Simulation summary

Task: estimate the RPBE ΔSCF on r2SCAN+rVV10 geometries result for a surface Ta atom (bonded to H and 3 N; level with the adsorbate-free surface's top heavy atom; one of 2 alike) beside reacted EtSH (split into C2H5 (on Ta), S (on Ta) and H (on Ta)) on bare θ-TaN(0001), ending in Ta (at a coverage of 1.12/nm²) (remark: its lab check passed, but had no case like this; the surface is metastable, as it has a lower form; other products may be lower).
Answer: ΔBE(Ta 4f7/2) vs. the substrate peak -0.70 eV